Computed values

According to hybrid DFT (HSE06), Al₂Bi₂Ga₂PSb in C2 (remark: doubtful: it includes the strain energy of another functional's geometry) has a ΔE_mix vs. I4̄2m Ga₄PBi₂Sb and I4̄2m Al₄PBi₂Sb of 2.493 meV atom⁻¹.